Computed values

formula; system; functional; remark; energy change on dissociation at 0 K [eV]
the gas-phase dissociation HfHF2⁻ → HfF2 + H⁻; -; ωB97M-V//ωB97X-D3(BJ); "not checked against measurements; the spin-orbit correction may lower a closed shell slightly too much"; 2.99
reaction WF₂Cl⁺(g) → WF₂(g) + Cl⁺(g); -; ωB97M-V//ωB97X-D3(BJ); "not checked against measurements; a ground state's spin is unsure"; 8.39
the gas-phase dissociation MoF3(NH2)⁻ → MoF2(NH2)⁻ + F; -; ωB97M-V//ωB97X-D3(BJ); "not checked against measurements; a ground state's spin is unsure"; 5.41
reaction Ni(O)H⁺(g, rearranged) → NiH(g) + O⁺(g); -; ωB97M-V//ωB97X-D3(BJ); not checked against measurements; 10.30
reaction WHF₃⁺(g) → WHF₂(g) + F⁺(g); -; ωB97M-V//ωB97X-D3(BJ); "not checked against measurements; a ground state's spin is unsure"; 14.37
LiBr⁻ → Br⁻ + Li (gas phase); -; ωB97M-V//ωB97X-D3(BJ); not checked against measurements; 1.44
gas-phase dissociation SiMe2(NMe2)2⁺ → SiMe2(NMe2)⁺ + NMe2; -; ωB97M-V//ωB97X-D3(BJ); not checked against measurements; 2.16
the gas-phase dissociation HfEtCl⁻ → HfEt + Cl⁻; -; ωB97M-V//ωB97X-D3(BJ); not checked against measurements; 2.41
the gas-phase dissociation Mg(OMe)2⁻ → Mg(OMe) + OCH3⁻; -; ωB97M-V//ωB97X-D3(BJ); not checked against measurements; 2.82
dissociation of gaseous Mo(CO)₂(NH₃)⁻ into Mo(CO)(NH₃)⁻ and CO; -; ωB97M-V//ωB97X-D3(BJ); "not checked against measurements; spin-contaminated"; 1.69
anion dissociation (BH₂I⁻ → BH₂ + I⁻, gas phase); -; ωB97M-V//ωB97X-D3(BJ); not checked against measurements; 1.25
gas-phase dissociation RuCp(dmpd)⁻ (rearranged) → Ru(dmpd) + Cp⁻; dmpd: 2,4-dimethylpentadienyl; ωB97M-V//ωB97X-D3(BJ); "not checked against measurements; the ion is at best metastable"; 3.07